Calculated properties

With optB88-vdW, we obtain for WTiO4 (space group I-4m2) (at 20 GPa) a D(E) averaged from about 0.2 eV below to about 0.2 eV above EF of 0.238 states/eV per atom.

Calculations on B2 NiMn with LDA yield a D(E) averaged from about 0.2 eV below to about 0.2 eV above EF of 0.936 states/eV per atom, an average Fermi velocity of 3.038 10⁵ m/s, a near-EF spin polarization of -44.99 % and a largest local magnetic moment (spin contribution) of 3.242 μ_B.

With rev-vdW-DF2, we obtain for SbTaAs2F2 (space group P-6m2) a D(E) averaged from about 0.2 eV below to about 0.2 eV above EF of 0.281 states/eV per atom.

Calculations on monoclinic PdNiSi2 (palladium nickel silicide) (space group #4) (-1.5% strain applied along the [001] axis) with TPSS yield a D(E) averaged from about 0.2 eV below to about 0.2 eV above EF of 0.309 states/eV per atom.

With PBEsol, we obtain for trigonal ordered Mo0.5W0.5 (space group #156) (cell parameters taken from TiW) a D(E) averaged from about 0.2 eV below to about 0.2 eV above EF of 1.045 states/eV per atom.

With PBEsol+SOC, we obtain for CuAg (space group Pm-3m) a D(E) averaged from about 0.2 eV below to about 0.2 eV above EF of 0.287 states/eV per atom and an average Fermi velocity of 12.43 10⁵ m/s.

With PBE, we obtain for Ag5CuSn2 (space group Pm) (-3% uniaxial strain along [100]) a D(E) averaged from about 0.2 eV below to about 0.2 eV above EF of 0.261 states/eV per atom, an E_strain of 3.675 meV/atom and a uniaxial tensile stress (negative in compression) of -1.886 GPa.

Calculations on tetragonal ordered Hf0.5Zr0.5C (space group #123) (-3% strain applied along the [100] axis) with LDA yield a D(E) averaged from about 0.2 eV below to about 0.2 eV above EF of 0.141 states/eV per atom, an E_strain of 15.96 meV/atom and a uniaxial tensile stress (negative in compression) of -13.90 GPa.

With SCAN, we obtain for tetragonal SnZnTe2 (tin zinc telluride) (space group #140) a D(E) averaged from about 0.2 eV below to about 0.2 eV above EF of 0.418 states/eV per atom.

Calculations on orthorhombic intermetallic K2Au3 (space group #71) ((001)-plane biaxial strain: +2.4%) with r²SCAN yield a D(E) averaged from about 0.2 eV below to about 0.2 eV above EF of 0.197 states/eV per atom, an E_strain of 11.30 meV/atom and a ⟨σ∥⟩ (tension positive) of 2.584 GPa.

Calculations on rhombohedral Al2Bi2Te3 (aluminum bismuth telluride) (space group #166) with PBE+D3(BJ) yield a D(E) averaged from about 0.2 eV below to about 0.2 eV above EF of 0.274 states/eV per atom.

With WC, we obtain for tetragonal Ca2LaSiP (space group #99) a D(E) averaged from about 0.2 eV below to about 0.2 eV above EF of 0.248 states/eV per atom.

With optB88-vdW, we obtain for rhombohedral Hf2CN (space group #166) a D(E) averaged from about 0.2 eV below to about 0.2 eV above EF of 0.216 states/eV per atom and an average Fermi velocity of 9.312 10⁵ m/s.

With r²SCAN, we obtain for rhombohedral intermetallic MoIr (space group #166) a D(E) averaged from about 0.2 eV below to about 0.2 eV above EF of 0.753 states/eV per atom and an average Fermi velocity of 6.622 10⁵ m/s.

With PBE, we obtain for trigonal intermetallic AuAgSn2 (space group #164) a D(E) averaged from about 0.2 eV below to about 0.2 eV above EF of 0.389 states/eV per atom and an average Fermi velocity of 9.955 10⁵ m/s.

With PBEsol, we obtain for rhombohedral Zn2AsF (space group #160) (under 15 GPa) a D(E) averaged from about 0.2 eV below to about 0.2 eV above EF of 0.117 states/eV per atom.

Calculations on trigonal CuGaS2 (copper gallium sulfide) (space group #156) with LDA yield a D(E) averaged from about 0.2 eV below to about 0.2 eV above EF of 0.104 states/eV per atom.

With PBE, we obtain for a 2D slab of HfVS4 (hafnium vanadium sulfide) a D(E) averaged from about 0.2 eV below to about 0.2 eV above EF of 0.459 states/eV per atom, a near-EF spin polarization of 94.10 % and a largest local magnetic moment (spin contribution) of 1.064 μ_B.

Calculations on CuAlO2 (space group I-42d) (+2.4% biaxial strain in the (001) plane) with PBEsol (remark: doubtful) yield a D(E) averaged from about 0.2 eV below to about 0.2 eV above EF of 0.105 states/eV per atom and an E_strain of 5.170 meV/atom.

Calculations on CsCl-type CoSi (space group #221) with PBE yield a D(E) averaged from about 0.2 eV below to about 0.2 eV above EF of 0.829 states/eV per atom, an average Fermi velocity of 2.491 10⁵ m/s, a near-EF spin polarization of -57.83 % and a largest local magnetic moment (spin contribution) of 0.604 μ_B.

With PBEsol, we obtain for tetragonal intermetallic Mn5Co4Pd (space group #123) a D(E) averaged from about 0.2 eV below to about 0.2 eV above EF of 0.772 states/eV per atom, a near-EF spin polarization of 67.49 % and a largest local magnetic moment (spin contribution) of 3.383 μ_B.

Calculations on monoclinic TaNbCN (space group #6) ((001)-plane biaxial strain: -1%) with PBEsol yield a D(E) averaged from about 0.2 eV below to about 0.2 eV above EF of 0.523 states/eV per atom, an E_strain of 5.213 meV/atom and a ⟨σ∥⟩ (tension positive) of -7.592 GPa.

With PBE, we obtain for tetragonal VCoNiSi (vanadium cobalt nickel silicide) (space group #119) (under 16 GPa) (remark: doubtful) a D(E) averaged from about 0.2 eV below to about 0.2 eV above EF of 0.647 states/eV per atom.

Calculations on WZrSe3Te (space group P3m1) (on the lattice of WMoSe3Te) with rev-vdW-DF2 yield a D(E) averaged from about 0.2 eV below to about 0.2 eV above EF of 0.379 states/eV per atom.